| Compound | Space group | Case | Functional | Remark | Substitution energy [eV] |
|---|---|---|---|---|---|
| Bi2GaAlO6 | R3 | Sn substituting for Bi (site 1 of 2), 1 in 8 | MACE-MPA-0+D3(BJ) (machine-learned potential) | - | 0.43 |
| Ag2Cu3Se4 (silver copper selenide) | P-43m | Ca-on-Ag substitution (Ca_Ag) (site 1 of 2), substitution level 1/8 | GGA-PBEsol | - | -2.39 |
| MoS2 | - | As substituting for S in a sheet, 1 in 24 | GGA-PBE | doubtful: it includes the strain energy of another functional's geometry | 2.06 |
| TiO2-II | Pbcn | P substituting for O, 1 in 16 | WC | doubtful: it includes the strain energy of another functional's geometry | 6.36 |
| ordered Ta0.5Nb0.5P | Imm2 | S-on-P substitution (S_P) (next to 4 Nb and 2 Ta), substitution level 1/18 | GGA-PBE | doubtful: it includes the strain energy of another functional's geometry | -0.13 |
| PtSnS2Se2 | Pm | In-on-Sn substitution (In_Sn), substitution level 1/4 | PBE+D3(BJ) | - | 0.34 |
| SnPb2S2Te | P3m1 | F-on-S substitution (F_S) (next to 6 Pb), substitution level 1/8 | PET-MAD-S 1.6 (machine-learned potential) | - | -1.75 |
| ordered HfSe0.5Te1.5 | P3m1 | Bi-on-Te substitution (Bi_Te) (site 3 of 3), substitution level 1/12 | GGA-PBE | doubtful: it includes the strain energy of another functional's geometry | 1.66 |
| ordered Ta0.5Nb0.5Ru | P4/mmm | Zr-on-Ta substitution (Zr_Ta), substitution level 1/8 | MACE-MPA-0 (machine-learned potential) | - | -0.14 |
| Ga2SeS | P-6m2 | As substituting for Se, 1 in 8 | PET-OMat-S+D3(BJ) (machine-learned potential) | - | 1.52 |
| InCuSSe | R3m | Sn-on-In substitution (Sn_In), substitution level 1/7 | PET-MAD-S 1.6 (machine-learned potential) | - | 1.50 |
| CGeSi14 | P-42m | P-on-Si substitution (P_Si) (site 4 of 5), substitution level 1/28 | GGA-PBE | doubtful | 0.23 |
| BaSr2Ti3O9 (barium strontium titanium oxide) | P-3m1 | Sb-on-Ti substitution (Sb_Ti) (site 1 of 2), substitution level 1/9 | r²SCAN | - | 6.24 |
| WMo3S4Te4 | P3m1 | Se substituting for S (site 3 of 4), 1 in 16 | r²SCAN+rVV10 | - | 0.30 |
| SnTiS2Te2 | P3m1 | Ga-on-Sn substitution (Ga_Sn), substitution level 1/4 | PBE+D3(BJ) | - | -0.58 |
| germanium nitride | I-43d | O-on-N substitution (O_N), substitution level 1/16 | PBE+D3 | doubtful: it includes the strain energy of another functional's geometry | -0.61 |
| ordered Ge0.5Si0.5O2 | P-421m | Sb-on-Ge substitution (Sb_Ge), substitution level 1/4 | PET-MAD-S 1.6 (machine-learned potential) | - | 2.72 |
| Ge11Si3 | P1 | Sb substituting for Ge (site 6 of 11), 1 in 22 | r²SCAN+rVV10 | doubtful | 1.05 |
| NbGeSb | P4/nmm | Bi substituting for Sb, 1 in 8 | GGA-PBE | doubtful: it includes the strain energy of another functional's geometry | 0.73 |
| ordered Hf0.6Zr0.4S0.6Se1.4 | P3m1 | Cl-on-S substitution (Cl_S) (site 3 of 3), substitution level 1/9 | r²SCAN+rVV10 | doubtful: it includes the strain energy of another functional's geometry | 0.13 |
| KFeTe2 (potassium iron telluride) | C2/c | Co-on-Fe substitution (Co_Fe), (010)-oriented, in-plane biaxial strain of +3%, 1 of 8 sites doped | r²SCAN | doubtful: it includes the strain energy of another functional's geometry | 0.72 |
| Sn2Si4C5Ge | Pm | In substituting for Sn (4-fold site), 1 in 4 | PET-MAD-S 1.6 (machine-learned potential) | - | -0.42 |
| HfTi2O6 (hafnium titanium oxide) | C2 | Zr-on-Hf substitution (Zr_Hf), substitution level 1/4 | PET-OMAD-S (machine-learned potential) | - | 0.24 |
| Co | Fm-3m | Au substituting for Co, 1 in 27 | GGA-PBE | - | 0.74 |